At the PET-OMAD-S (machine-learned potential) level, a two-dimensional crystal of trigonal MoSTe (P3m1, #156) (1 layer thick) (remark: doubtful: it includes the strain energy of another functional's geometry) shows an energy of formation of -0.53 eV per atom.
At the RPBE level, a neutral vacancy on the Sn sublattice (VSn) (site 3 of 3) in triclinic ordered Sn0.25Si0.25Ge0.5 (P1, #1) (pure-element reservoirs, 24-atom supercell) (remark: doubtful: it includes the strain energy of another functional's geometry) shows a defect formation energy of 1.68 eV.
According to SevenNet-0 (machine-learned potential), a (11-20)-oriented rhombohedral AgAu surface (R-3m, #166) (thickness t = 4.4 Å) has a surface energy of 0.90 J/m².
According to r2SCAN+rVV10, a neutral S antisite on the Sn site (SSn) (site 3 of 5) in monoclinic CdS6Sn5 (Pm, #6) (pure-element reservoirs, 24-atom supercell) has a defect formation energy of 1.72 eV.
According to PET-OMat-S (machine-learned potential), tetragonal MoSi6W2 (I4/mmm, #139) has an energy of formation of -0.38 eV per atom.
According to DFT (PBEsol), a neutral Cd antisite on the Zn site (CdZn) in cubic ordered Cd0.75Zn0.25Te (P-43m, #215) (pure-element reservoirs, 32-atom supercell) has a defect formation energy of 0.02 eV.
At the DFT (PBE) level, GeSnSiN4 (Pm) shows a mean electron mass of 0.29 electron masses.
According to HSE06@PBE, a two-dimensional crystal of ordered In0.5Ga0.5S (remark: doubtful) has an electron affinity of 4.14 eV.
At the PW91 level, a (1 0 1)-oriented tetragonal NiRuSi4 surface (P4/mmm, #123) (thickness t = 12.8 Å) shows a density of states within about 0.2 eV of the Fermi level of 0.358 states/eV per atom.
According to PBE+D3, a neutral vacancy on the O sublattice (VO) (next to 3 Mg and 1 Zn) in trigonal ordered Mg0.5Zn0.5O (P3m1, #156) (pure-element reservoirs, 36-atom supercell) (remark: doubtful: it includes the strain energy of another functional's geometry) has a defect formation energy of 5.47 eV.
At the MACE-MPA-0 (machine-learned potential) level, monoclinic NbO8Sc2Ta (P2, #3) shows a volume of 12.0 Å³ per atom.
At the DFT (PBE) level, orthorhombic AsGePZn (I212121, #24) shows a mean distance from As to its 4 nearest neighbours of 2.462 Å.
At the DFT (PBE) level, a (11-20)-oriented trigonal ordered In0.5Ga0.5Sb surface (P3m1, #156) (thickness t = 8.9 Å) shows an electron affinity of 3.80 eV.
At the WC level, a (0 0 1)-oriented rocksalt cesium chloride surface (thickness t = 6.9 Å) (remark: doubtful: it includes the strain energy of another functional's geometry) shows a surface energy of 0.08 J/m².
At the r2SCAN meta-GGA level, rhombohedral magnesium germanium nitride (R3m, #160) shows a lattice constant a of 3.199 Å and a lattice constant c of 16.15 Å.
According to MACE-MPA-0 (machine-learned potential), a (0 1 0)-oriented monoclinic ordered Sb2Se1.5Te1.5 surface (C2/m, #12) (thickness t = 8.3 Å) has a surface energy of 0.19 J/m².